Simulation summary

## CrSiAsO [Pmc2_1, No. 26]
DFT (r2SCAN) results
minimum silicon–oxygen bond distance d_min: 1.63 Å
minimum chromium–oxygen bond distance d_min: 1.97 Å
minimum silicon–arsenic bond distance d_min: 2.30 Å

## AgPdIO6 [P-31c, No. 163]
DFT (r2SCAN) results
minimum iodine–oxygen bond distance d_min: 1.91 Å
minimum palladium–oxygen bond distance d_min: 2.01 Å
minimum silver–oxygen bond distance d_min: 2.39 Å

## C9H13NOS2 [P2_1/m, No. 11]
r²SCAN+rVV10 results
minimum carbon–hydrogen bond distance d_min: 1.09 Å
minimum carbon–oxygen bond distance d_min: 1.21 Å
minimum carbon–nitrogen bond distance d_min: 1.37 Å
minimum carbon–sulfur bond distance d_min: 1.65 Å

## YAu3 [P6_3/mmc, No. 194]
DFT (r2SCAN) results
shortest Au–Au distance: 2.95 Å
minimum yttrium–gold bond distance d_min: 3.04 Å

## YMgInTe3 [Cmcm, No. 63]
r²SCAN+rVV10 results
minimum magnesium–tellurium bond distance d_min: 2.74 Å
minimum yttrium–tellurium bond distance d_min: 3.10 Å
minimum indium–tellurium bond distance d_min: 3.45 Å

## NaTiCl2F2 [C2/c]
r²SCAN+U results
minimum titanium–fluorine bond distance d_min: 1.88 Å
minimum sodium–fluorine bond distance d_min: 2.26 Å
minimum titanium–chlorine bond distance d_min: 2.50 Å

## Ba4CaZr5O15 [I-42m, No. 121]
DFT (r2SCAN) results
minimum zirconium–oxygen bond distance d_min: 2.07 Å
minimum calcium–oxygen bond distance d_min: 2.53 Å
minimum barium–oxygen bond distance d_min: 2.75 Å

## MgPt3Zn2 [P4/mmm]
DFT (r2SCAN) results
minimum platinum–zinc bond distance d_min: 2.65 Å
minimum magnesium–platinum bond distance d_min: 2.76 Å

## K2CaCeTe4 [P2/m, No. 10]
r²SCAN+rVV10 results
minimum cerium–tellurium bond distance d_min: 3.06 Å
minimum calcium–tellurium bond distance d_min: 3.18 Å
minimum potassium–tellurium bond distance d_min: 3.45 Å

## HfNb3Mo2 [P4/mmm, No. 123]
DFT (r2SCAN) results
minimum niobium–molybdenum bond distance d_min: 2.74 Å
minimum hafnium–niobium bond distance d_min: 2.99 Å

## ScMoAl [Imma, No. 74]
DFT (r2SCAN) results
shortest Mo–Mo distance: 2.60 Å
shortest Al–Al distance: 2.68 Å
minimum scandium–aluminum bond distance d_min: 3.06 Å

## SrMoF6 [P312, No. 149]
r²SCAN+U results
minimum molybdenum–fluorine bond distance d_min: 1.97 Å
minimum strontium–fluorine bond distance d_min: 2.43 Å

## Ti5AuZn4 [Pmmm, No. 47]
DFT (r2SCAN) results
shortest Ti–Ti distance: 2.75 Å
minimum titanium–zinc bond distance d_min: 2.77 Å
shortest Zn–Zn distance: 2.77 Å
minimum titanium–gold bond distance d_min: 2.83 Å

## La2Rh3AgAs4 [P-4m2, No. 115]
DFT (r2SCAN) results
minimum rhodium–arsenic bond distance d_min: 2.46 Å
minimum silver–arsenic bond distance d_min: 2.62 Å
minimum lanthanum–arsenic bond distance d_min: 3.27 Å

## Ni3Mn2Cr(PO4)6 [P1, No. 1]
r²SCAN+U results
minimum phosphorus–oxygen bond distance d_min: 1.49 Å
minimum chromium–oxygen bond distance d_min: 1.82 Å
minimum nickel–oxygen bond distance d_min: 1.90 Å
minimum manganese–oxygen bond distance d_min: 1.96 Å

## MgAu3 [I4/mmm, No. 139]
DFT (r2SCAN) results
minimum magnesium–gold bond distance d_min: 2.87 Å
shortest Au–Au distance: 2.88 Å

## BaPtO3 [P63cm]
DFT (r2SCAN) results
minimum platinum–oxygen bond distance d_min: 2.03 Å
minimum barium–oxygen bond distance d_min: 2.74 Å

## CaNi4As2 [P42/mnm]
DFT (r2SCAN) results
minimum nickel–arsenic bond distance d_min: 2.37 Å
minimum calcium–arsenic bond distance d_min: 2.87 Å

## BaInSn2Br8 [P2/m, No. 10]
r²SCAN+rVV10 results
minimum indium–bromine bond distance d_min: 2.87 Å
minimum tin–bromine bond distance d_min: 2.93 Å
minimum barium–bromine bond distance d_min: 3.18 Å

## YPtGa2Al4 [P4/mmm, No. 123]
DFT (r2SCAN) results
shortest Ga–Ga distance: 2.40 Å
minimum platinum–aluminum bond distance d_min: 2.53 Å
minimum yttrium–gallium bond distance d_min: 3.18 Å

## Fr4Pb3Cl10 [I4/mmm, No. 139]
r²SCAN+rVV10 results
minimum lead–chlorine bond distance d_min: 2.81 Å
minimum francium–chlorine bond distance d_min: 3.45 Å

## Ti2Nb8Rh [C2/m, No. 12]
DFT (r2SCAN) results
shortest Nb–Nb distance: 2.77 Å
minimum niobium–rhodium bond distance d_min: 2.78 Å
minimum titanium–niobium bond distance d_min: 2.81 Å

## Cd3UO6 [R-3]
DFT (r2SCAN) results
minimum uranium–oxygen bond distance d_min: 2.09 Å
minimum cadmium–oxygen bond distance d_min: 2.22 Å

## TeF4 (tellurium tetrafluoride) [C2/c, No. 15]
r²SCAN+rVV10 results
minimum tellurium–fluorine bond distance d_min: 1.87 Å

## Ag2Cr2TiSe6 [P-31m, No. 162]
DFT (r2SCAN) results
minimum titanium–selenium bond distance d_min: 2.56 Å
minimum chromium–selenium bond distance d_min: 2.57 Å
minimum silver–selenium bond distance d_min: 2.83 Å

## Rb2AgHgF6 [Fm-3m, No. 225]
DFT (r2SCAN) results
minimum silver–fluorine bond distance d_min: 2.20 Å
minimum mercury–fluorine bond distance d_min: 2.25 Å
minimum rubidium–fluorine bond distance d_min: 3.14 Å

## Mn3GeC [Pm-3m, No. 221]
DFT (r2SCAN) results
minimum manganese–carbon bond distance d_min: 2.00 Å
minimum manganese–germanium bond distance d_min: 2.83 Å

## NiCo3Te8 [C2/m, No. 12]
r²SCAN+rVV10 results
minimum cobalt–tellurium bond distance d_min: 2.53 Å
minimum nickel–tellurium bond distance d_min: 2.56 Å

## NbPdPt [Cmcm, No. 63]
DFT (r2SCAN) results
shortest Pd–Pd distance: 2.79 Å
shortest Pt–Pt distance: 2.79 Å
shortest Nb–Nb distance: 2.80 Å

## La2CuGa3 [P-6m2, No. 187]
DFT (r2SCAN) results
minimum copper–gallium bond distance d_min: 2.48 Å
shortest Ga–Ga distance: 2.48 Å
minimum lanthanum–copper bond distance d_min: 3.23 Å

## MnB (manganese monoboride) [I4_1/amd, No. 141]
DFT (r2SCAN) results
shortest B–B distance: 1.81 Å
minimum manganese–boron bond distance d_min: 2.17 Å

## LiAcCu2Sb2 [P-3m1, No. 164]
DFT (r2SCAN) results
minimum copper–antimony bond distance d_min: 2.62 Å
minimum lithium–copper bond distance d_min: 2.86 Å
minimum actinium–antimony bond distance d_min: 3.36 Å